Simulation summary

With DFT-r2SCAN, we obtain for CaHf₄S₈ (R-3m) a states at Fermi level with spin-orbit coupling of 0.32 per eV per atom and a cohesive energy with spin-orbit coupling of 5.72 eV/atom.

With DFT-r2SCAN, we obtain for La₃IrSn₂ (Pnma) a states at Fermi level with spin-orbit coupling of 0.19 per eV per atom.

With r2SCAN+U, we obtain for MnPtCr2O8 (Cmmm) a states at Fermi level with spin-orbit coupling of 0.25 per eV per atom.

With DFT-r2SCAN, we obtain for NiRuZnSn (F-43m) a states at Fermi level with spin-orbit coupling of 0.46 per eV per atom.

With r2SCAN+rVV10, we obtain for SrPdZrTe₃ (P2₁/m) a states at Fermi level with spin-orbit coupling of 0.10 per eV per atom.

Calculations on Sc₆Ir₂In (Immm) with DFT-r2SCAN yield a states at Fermi level with spin-orbit coupling of 0.98 per eV per atom.

With DFT-r2SCAN, we obtain for Sc₃OsC₄ (C2/m) a states at Fermi level with spin-orbit coupling of 0.20 per eV per atom and a cohesive energy with spin-orbit coupling of 6.84 eV/atom.

Calculations on Sc₅PtZn₄ (P4/mmm) with DFT-r2SCAN yield a states at Fermi level with spin-orbit coupling of 0.67 per eV per atom and a cohesive energy with spin-orbit coupling of 3.70 eV/atom.

With DFT-r2SCAN, we obtain for Y11Ir4In9 (Cmmm) a states at Fermi level with spin-orbit coupling of 0.50 per eV per atom.

Calculations on LaIr₂SnP (P4/nmm) with DFT-r2SCAN yield a states at Fermi level with spin-orbit coupling of 0.33 per eV per atom.

With r2SCAN+rVV10, we obtain for La₄GeSbN (Cmcm) a states at Fermi level with spin-orbit coupling of 0.55 per eV per atom.

Calculations on Hf₂ZnAl₅ (Pbam) with DFT-r2SCAN yield a states at Fermi level with spin-orbit coupling of 0.28 per eV per atom and a cohesive energy with spin-orbit coupling of 4.36 eV/atom.

With DFT-r2SCAN, we obtain for Au8Zn2Al (C2/m) a states at Fermi level with spin-orbit coupling of 0.27 per eV per atom.

Calculations on Co₅PdPt₂ (I4/mmm) with DFT-r2SCAN yield a states at Fermi level with spin-orbit coupling of 0.94 per eV per atom.

With DFT-r2SCAN, we obtain for PbAl3(BO3)4 (R32) a states at Fermi level with spin-orbit coupling of 0.11 per eV per atom.

Calculations on Hf₃NbS₈ (R-3m) with r2SCAN+rVV10 yield a states at Fermi level with spin-orbit coupling of 0.18 per eV per atom and a cohesive energy with spin-orbit coupling of 5.79 eV/atom.

With DFT-r2SCAN, we obtain for CaAuZn (Pnma) a states at Fermi level with spin-orbit coupling of 0.50 per eV per atom.

Calculations on Au4InAl (C2/m) with DFT-r2SCAN yield a states at Fermi level with spin-orbit coupling of 0.27 per eV per atom.

With DFT-r2SCAN, we obtain for V₂CrIrN (P4/mmm) a states at Fermi level with spin-orbit coupling of 0.64 per eV per atom and a cohesive energy with spin-orbit coupling of 5.47 eV/atom.

With DFT-r2SCAN, we obtain for Zr2Cu2Sn (Cmmm) a states at Fermi level with spin-orbit coupling of 0.74 per eV per atom.

With DFT-r2SCAN, we obtain for La2Ir2In (C2/c) a states at Fermi level with spin-orbit coupling of 0.53 per eV per atom.

With DFT-r2SCAN, we obtain for TlAg₆O₈(NO₃) (Fmm2) a states at Fermi level with spin-orbit coupling of 0.41 per eV per atom.

With DFT-r2SCAN, we obtain for Y₂TiIr₄Ge₃ (P-4m2) a states at Fermi level with spin-orbit coupling of 0.50 per eV per atom.

With DFT-r2SCAN, we obtain for SrCuPu2N4 (Cmcm) a states at Fermi level with spin-orbit coupling of 0.33 per eV per atom.

Calculations on Ca₃CoIn₃Sn₂ (P-62m) with DFT-r2SCAN yield a states at Fermi level with spin-orbit coupling of 0.24 per eV per atom.

With DFT-r2SCAN, we obtain for SrMnHf₂N₄ (Cmcm) a states at Fermi level with spin-orbit coupling of 0.09 per eV per atom.

Calculations on Ni₂RhTe₆ (P-31m) with r2SCAN+rVV10 yield a states at Fermi level with spin-orbit coupling of 0.39 per eV per atom.

With DFT-r2SCAN, we obtain for Pd2Pt3Zn3 (Immm) a states at Fermi level with spin-orbit coupling of 0.39 per eV per atom.

Calculations on LiPd₂Tl (I4/mmm) with DFT-r2SCAN yield a states at Fermi level with spin-orbit coupling of 0.24 per eV per atom.

With DFT-r2SCAN, we obtain for Mg₂IrSi₂ (P4/mbm) a states at Fermi level with spin-orbit coupling of 0.14 per eV per atom and a cohesive energy with spin-orbit coupling of 4.32 eV/atom.

Calculations on Bi2In3O8 (C2/m) with DFT-r2SCAN yield a states at Fermi level with spin-orbit coupling of 0.32 per eV per atom.

Calculations on La₂Rh₃Ir₃B₄ (P2/m) with DFT-r2SCAN yield a states at Fermi level with spin-orbit coupling of 0.40 per eV per atom and a cohesive energy with spin-orbit coupling of 6.33 eV/atom.